Simulation summary

[r2SCAN] amorphous oxide with a metal composition of In:Ga:Zn = 1:1:2, Zn atom (bonded to 4 O; 3.02 Å from the defect) at interstitial H (charge -1; as a hydroxyl; nearest metals Zn at 2.5 Å, In at 2.6 Å, Zn at 2.6 Å, Zn at 2.9 Å and Zn at 3.0 Å) (remark: such values missed their lab check; a learned potential made the glass; it may ionize in a larger cell; metals trap two of the electrons, and in HSE06 such forms are almost never as stable as charge +1; includes a lasting rearrangement of the glass): zinc-67 quadrupolar coupling C_Q = 26.4 MHz, EFG asymmetry parameter η = 0.33
[LAK on r2SCAN geometries] amorphous oxide with a metal composition of In:Ga:Zn = 1:3:6, Zn atom (bonded to 5 O; 3.66 Å from the defect) at interstitial H (charge -1; as H on metal; nearest metals Zn at 1.6 Å, Zn at 1.7 Å, Ga at 2.3 Å, Zn at 2.8 Å and In at 3.1 Å) (remark: such values missed their lab check; a learned potential made the glass; usually not the lowest form at this charge): zinc-67 quadrupolar coupling C_Q = -7.6 MHz
[r2SCAN with semicore states] amorphous ternary oxide containing indium and zinc in a mole ratio of 1 to 5, Zn atom (bonded to 4 O at 1.91 to 2.11 Å) (the higher in coupling of 2 such), quenched structure 2, no defects (remark: such values missed their lab check; a learned potential made the glass; the sign means little, as η is near 1): zinc-67 quadrupolar coupling C_Q = -19.8 MHz
[HSE06 on r2SCAN geometries] amorphous ternary oxide containing indium and zinc in a mole ratio of 1 to 1, Zn atom (bonded to 4 O; 3.98 Å from the defect) at an O vacancy (charge 0; the missing O was bonded to 4 In; nearest metals In at 1.7 Å, In at 2.2 Å, In at 2.3 Å, In at 2.6 Å and Zn at 3.1 Å) (remark: such values missed their lab check; a learned potential made the glass; includes a lasting rearrangement of the glass): zinc-67 quadrupolar coupling C_Q = 19.1 MHz
[HSE06 on r2SCAN geometries] InGaZnO4 quenched into the amorphous state at 3 K ps⁻¹, Zn atom (bonded to 4 O; 3.65 Å from the defect) at an O vacancy holding one H (charge +1; as H on metal; the missing O was bonded to 2 Ga and 1 Zn; nearest metals Ga at 1.7 Å, Zn at 1.8 Å, Ga at 2.1 Å, Zn at 3.6 Å and In at 3.6 Å) (remark: such values missed their lab check; a learned potential made the glass; includes a lasting rearrangement of the glass): zinc-67 quadrupolar coupling C_Q = 28.2 MHz
[LAK on r2SCAN geometries] amorphous oxide with a metal composition of In:Ga:Zn = 1:1:4, Zn atom (bonded to 4 O at 1.96 to 2.03 Å), quenched structure 3, no defects (remark: such values missed their lab check; a learned potential made the glass): zinc-67 quadrupolar coupling C_Q = 18.2 MHz
[r2SCAN with semicore states] amorphous ternary oxide containing indium and zinc in a mole ratio of 1 to 3, Zn atom (bonded to 4 O at 1.89 to 2.07 Å), quenched structure 2, no defects (remark: such values missed their lab check; a learned potential made the glass): zinc-67 quadrupolar coupling C_Q = -18.5 MHz
[r2SCAN] amorphous oxide with a metal composition of In:Ga:Zn = 5:1:6, Zn atom (bonded to 5 O; 3.90 Å from the defect) at an O vacancy holding two H (charge +2; as one H on metal and a hydroxyl; the missing O was bonded to 1 In and 3 Zn; nearest metals Zn at 1.8 Å, In at 2.0 Å, Zn at 2.4 Å, Zn at 2.4 Å and In at 3.6 Å) (remark: such values missed their lab check; a learned potential made the glass; includes a lasting rearrangement of the glass): zinc-67 quadrupolar coupling C_Q = -7.5 MHz, EFG asymmetry parameter η = 0.76
[LAK on r2SCAN geometries] amorphous oxide with a metal composition of In:Ga:Zn = 3:1:2, Zn atom (bonded to 5 O at 1.98 to 2.42 Å), quenched structure 5, no defects (remark: such values missed their lab check; a learned potential made the glass; the sign means little, as η is near 1): zinc-67 quadrupolar coupling C_Q = -8.0 MHz
[r2SCAN] amorphous ternary oxide containing gallium and zinc in a mole ratio of 2 to 1, Zn atom (bonded to 5 O; 3.44 Å from the defect) at an O vacancy holding one H (charge -1; as H on metal; the missing O was bonded to 3 Ga; nearest metals Ga at 1.8 Å, Ga at 2.4 Å, Ga at 2.5 Å, Ga at 2.6 Å and Zn at 3.0 Å) (remark: such values missed their lab check; a learned potential made the glass; metals trap two of the electrons, and in HSE06 such forms are almost never as stable as charge +1): zinc-67 quadrupolar coupling C_Q = 27.6 MHz, EFG asymmetry parameter η = 0.10
[LAK on r2SCAN geometries] amorphous oxide with a metal composition of In:Ga:Zn = 2:1:2, Zn atom (bonded to 4 O; to 5 O without the defect; 3.23 Å from the defect) at an O vacancy holding one H (charge +1; as H on metal; the missing O was bonded to 1 In and 2 Ga; nearest metals Ga at 2.1 Å, Ga at 2.4 Å, In at 2.7 Å, Zn at 3.2 Å and Zn at 3.2 Å) (remark: such values missed their lab check; a learned potential made the glass): zinc-67 quadrupolar coupling C_Q = -18.2 MHz
[r2SCAN] amorphous ternary oxide containing gallium and zinc in a mole ratio of 1 to 5, Zn atom (bonded to 5 O; 3.81 Å from the defect) at an O vacancy holding one H (charge -1; as H on metal; the missing O was bonded to 4 Zn; nearest metals Zn at 1.4 Å, Zn at 1.6 Å, Zn at 1.8 Å, Zn at 2.2 Å and Zn at 3.6 Å) (remark: such values missed their lab check; a learned potential made the glass; metals trap two of the electrons, and in HSE06 such forms are almost never as stable as charge +1): zinc-67 quadrupolar coupling C_Q = -12.4 MHz, EFG asymmetry parameter η = 0.43